| crystal | symmetry | system | method | remark | result |
|---|---|---|---|---|---|
| monoclinic Si2Sn3 | Cm, No. 8 | -1% biaxial strain in the (001) plane | SevenNet-0 (machine-learned potential) | - | energy relative to the unstrained cell 1.136 meV/atom; mean in-plane stress, positive in tension -0.622 GPa |
| CuBiOTe | P4/nmm | +1% biaxial strain in the (001) plane, other dimensions held | r2SCAN | - | energy relative to the unstrained cell 2.028 meV/atom; mean in-plane stress, positive in tension 1.770 GPa |
| wurtzite AlN | P63mc | +3.38% shear strain between [1-100] and [0001] | PBE | - | energy relative to the unstrained cell 4.256 meV/atom; shear stress 3.790 GPa |
| gallium nitride | - | +1% uniaxial strain along [1-100] | Stillinger-Weber (force field) | - | energy relative to the unstrained cell 1.008 meV/atom; uniaxial stress, positive in tension 2.817 GPa |
| cubic boron arsenide | - | +2.25% shear strain between [001] and [110] | PET-OMat-S (machine-learned potential) | - | energy relative to the unstrained cell 3.018 meV/atom; shear stress 3.060 GPa |
| PdNiSi2 | Pmc21 | +1% biaxial strain in the (100) plane | MACE-MPA-0 (machine-learned potential) | - | energy relative to the unstrained cell 1.333 meV/atom; mean in-plane stress, positive in tension 1.604 GPa |
| α-quartz silica | - | -4.5% biaxial strain in the (0001) plane | PBEsol | - | energy relative to the unstrained cell 15.56 meV/atom; mean in-plane stress, positive in tension -4.214 GPa |
| TaSF2 | P4/mmm | +2% biaxial strain in the (001) plane, other dimensions held | LDA | doubtful | energy relative to the unstrained cell 14.45 meV/atom |
| orthorhombic Al2AsGaLa2 | Imm2, No. 44 | +0.8% biaxial strain in the (001) plane | PET-OMat-S (machine-learned potential) | - | energy relative to the unstrained cell 1.054 meV/atom; mean in-plane stress, positive in tension 0.872 GPa |
| orthorhombic Si11Sn | C222, No. 21 | +1.6% biaxial strain in the (001) plane | PBEsol | doubtful | energy relative to the unstrained cell 5.574 meV/atom |
| beta-silver telluride | P21/c, No. 14 | -3% biaxial strain in the (010) plane | MACE-MPA-0 (machine-learned potential) | - | energy relative to the unstrained cell 11.52 meV/atom; mean in-plane stress, positive in tension -2.698 GPa |
| orthorhombic Co11Ru | Pmm2, No. 25 | -3% biaxial strain in the (001) plane, other dimensions held | PBE | doubtful | energy relative to the unstrained cell 33.21 meV/atom |